Crystal, Symmetry, System, Theory, Remark, Result
hafnium zirconium gold antimonide (Hf3Zr3AuSb2), "P-62m, No. 189", "(10-10) surface plane, d_slab = 20.0 Å", DFT-HSE06, doubtful: it includes the strain energy of another functional's geometry, γ_surf 1.84 J/m^2
intermetallic YZn2Ga2 (100) surface, "I4/mmm, No. 139", d_slab = 8.1 Å, r2SCAN+D3(BJ)-ATM, -, work function 4.20 eV
AlAs5Ga6Sb2, "I-4m2, No. 119", "neutral vacancy on the As sublattice (V_{As}) (site 3 of 3), 28-atom host supercell", DFT-HSE06, "doubtful: a missing or small moment may come from starting with too little spin, or none", theoretical energy gap between occupied and unoccupied states 0.000 eV; total magnetization of the cell 0.000 μB; largest atomic spin magnetic moment 0.000 μB
scandium palladium phosphide (ScPdP), "P-62m, No. 189", "(10-10) surface plane, d_slab = 11.3 Å", r2SCAN+SOC, doubtful: it includes the strain energy of another functional's geometry, γ_surf 1.78 J/m^2